r2SCAN meta-GGA predicts that an Al atom occupying a Cu lattice site (Al_Cu) in H₂CuSe₂O₆ in P2₁/c (sublattice concentration 1/4) (remark: not the ground state; doubtful) has a net spin magnetization integrated over the cell of 2 μB. r2SCAN+D3(BJ)-ATM predicts that a Ge atom occupying a P lattice site (Ge_P) in Sr₃Ca₃As₄P₂ in P6̄2m (sublattice concentration 1/6) (remark: doubtful) has a net spin magnetization integrated over the cell of 0.500 μB and a largest local spin magnetic moment μ_spin of 0.101 μB. r2SCAN+D3(BJ) predicts that a Hf atom occupying a Ta lattice site (Hf_Ta) in InTaO₄ in C2/m (sublattice concentration 1/6) has a net spin magnetization integrated over the cell of 1 μB and a largest local spin magnetic moment μ_spin of 0.719 μB. r2SCAN+D3(BJ)-ATM predicts that a Ta atom occupying a Ge lattice site (Ta_Ge) in chalcopyrite ZnGeAs₂ in I4̄2d (Ta doping level: 6.25%) has a net spin magnetization integrated over the cell of 1 μB and a largest local spin magnetic moment μ_spin of 0.511 μB. r2SCAN meta-GGA gives Sb substituting for S (site 2 of 3) in Pb6S5Te in P-3m1 (1 in 15) (remark: doubtful: the moment doesn't fit the electron count, so bands are partly filled on this k-mesh) a net spin magnetization integrated over the cell of 0.778 μB and a largest local spin magnetic moment μ_spin of 0.096 μB. DFT (PBEsol) predicts that a Sb atom occupying a Mg lattice site (Sb_Mg) (site 1 of 2) in MgS₂O₇ in P1̄ (Sb doping level: 16.7%) has a net spin magnetization integrated over the cell of 1 μB and a largest local spin magnetic moment μ_spin of 0.282 μB. rVV10 gives a Ga atom occupying a Sn lattice site (Ga_Sn) in Pb₂SnBr₆ in R3̄m (sublattice concentration 1/4) (remark: doubtful: the moment doesn't fit the electron count, so bands are partly filled on this k-mesh) a net spin magnetization integrated over the cell of 0.778 μB and a largest local spin magnetic moment μ_spin of 0.251 μB. DFT (PBEsol) predicts that a neutral Cu vacancy (V_Cu) (site 1 of 2) in SrCu₃O₄ in P4/mmm (periodic cell with 32 atoms) (remark: doubtful) has a net spin magnetization integrated over the cell of 0.687 μB.